Simulation summary

Within HSE06, Ti(Hf)–Al(Hf) in ferroelectric orthorhombic HfO₂ (remark: the host may rearrange around Al_Hf–Ti_Hf(+1)) is found to have a net magnetic moment of the defect with charge +1 of 2 μB.